Task: estimate the DFT (r2SCAN) result for Pd6Ag5Sn (Pmmm).
Answer: atomic volume 16.2 Å³/atom

Task: estimate the revTPSS result for the nitrogen interstitial (N<sub>i</sub>) in WTa (Cmmm).
Answer: interstitial nitrogen binding energy 1.07 eV, volume occupied by a single inserted N atom 8.0 Å³ and change in total magnetic moment of the cell on adding one N atom 0.00 μB

Task: estimate the r²SCAN, against HSE06's band edges result for a copper-on-cadmium substitution (CuCd) in CdMgS<sub>2</sub> (P-4m2).
Answer: donor level below the CBM 2.76 eV, energy of the defect's acceptor level (E<sub>VBM</sub> = 0) 1.57 eV and trap depth of the deepest defect level, relative to the nearest band edge 1.57 eV

Task: estimate the DFT (r2SCAN) result for CaNiIr (Imma).
Answer: computed band-gap energy 0.00 eV

Q: What does the study of a defect (r²SCAN+rVV10, against HSE06's band edges) give for Zr on Te's site in TeSe3O (P1)?
A: The defect formation enthalpy at mid-gap E<sub>F</sub> under the growth conditions most favourable to the defect is 1.97 eV.

Task: estimate the a fit to the RPA's screening (on r²SCAN's bands) result for zircon-type NbBO<sub>4</sub>.
Answer: inverse screening length 1.50 Å⁻¹

Task: estimate the HSE06, as a correction to r²SCAN+rVV10 result for CoCu<sub>2</sub>Sr<sub>2</sub>O<sub>2</sub>Se<sub>2</sub>(105) surface (I4/mmm).
Answer: ionization energy I from DFT-HSE06 4.51 eV and E<sub>vac</sub> − E<sub>C</sub> (HSE06) 2.19 eV

Q: What does DFT (r2SCAN) give for the (11-20) surface of Cd5Te4Se (P3m1)?
A: The ionization potential (IP) is 5.63 eV.

Task: estimate the DFT (r2SCAN) result for Cd<sub>2</sub>OS (I-42d).
Answer: theoretical density 5.59 g/cc, energy above the lowest-energy combination of other phases 72 meV per atom and crystal binding energy relative to isolated atoms 2.95 eV per atom

Task: estimate the hybrid DFT (HSE06) result for ScBiO<sub>4</sub> (P2/c).
Answer: total magnetic moment per atom 0.00 μB/atom

Task: estimate the RPBE result for AlZnSr<sub>2</sub>(0001) surface (R3m).
Answer: RPBE adsorption energy of H -0.47 eV, DFT-RPBE CO adsorption energy -0.83 eV and H adsorption energy minus CO adsorption energy (RPBE) 0.36 eV

Task: estimate the G₀W₀@r²SCAN (with r²SCAN's spin-orbit coupling added) result for Sr<sub>4</sub>SeS<sub>3</sub> (C2/m).
Answer: computed minimum direct band gap (G0W0+SOC) 4.53 eV and computed minimum direct gap minus fundamental gap from G0W0 with spin-orbit coupling 0.38 eV